Within PBEsol on r²SCAN geometries, Ca in solid solution in Au in Fm3̄m, cubic (remark: the same calculation in r2SCAN missed its lab check on differences between solutes) is found to have a Q_vac (equilibrium, from the most stable site) of 1.15 eV.